Computed values

r2SCAN-L gives CaCu$_{2}$In [#225] a formation energy of -0.14 eV per atom.
SevenNet-l3i5+D3(BJ) (machine-learned potential) predicts that Ba$_{2}$HFCl$_{2}$ [#115] has an elastic constant C44 of 15.34 GPa, a Poisson's ratio (Hill average) of 0.315, a longitudinal speed of sound in a polycrystal of 3.765 km/s, a transverse speed of sound in a polycrystal of 1.957 km/s and an elastic Debye temperature of 227.9 K.
DFT-PBEsol gives WV$_{2}$ [#141] a volume of 13.8 Å³ per atom.
PET-OMat-S (machine-learned potential) predicts that RbAg$_{2}$AuS$_{2}$ [#12] has a volume of 30.9 Å³ per atom.
MS-PBEl gives V$_{3}$Te [#223] a formation energy of -0.23 eV per atom.
GAM gives CeCuGe [#194] (remark: doubtful: it relaxed to a cell whose proportions differ from the given one's by over 8%) a formation energy of -0.43 eV per atom.
DFT-r2SCAN predicts that Rh2Cu3 [R-3m] (on the lattice of Au2Cu3) has a net magnetic moment of 0.44 μB per atom.
PBEsol+DMFT predicts that quaternary Heusler MnCoNiSn [#216] (-0.5% biaxial strain in the (001) plane) has a largest lasting moment of a d shell in the paramagnet of 3.602 μB and a largest instantaneous moment of a d shell of 3.740 μB.
WC gives ScIrRhGa [#216] (remark: without LO-TO splitting) a highest zone-center phonon frequency of 274 cm⁻¹.
DFT-PBEsol predicts that BaInSnH [P3m1] has a formation energy of -0.52 eV per atom.
DFT-PBEsol gives PtCo3Si4 [R3] a density of states within about 0.2 eV of the Fermi level of 0.438 states/eV per atom, a shear modulus (Hill average) of 88.20 GPa, a Young's modulus (Hill average) of 235.1 GPa, an elastic constant C11 of 351.9 GPa, an elastic constant C12 of 172.6 GPa and an elastic constant C13 of 170.0 GPa.
MACE-MPA-0 (machine-learned potential) predicts that IrB$_{4}$ [#166] (remark: doubtful: it relaxed to a cell whose proportions differ from the given one's by over 8%; without LO-TO splitting) has a highest zone-center phonon frequency of 851 cm⁻¹.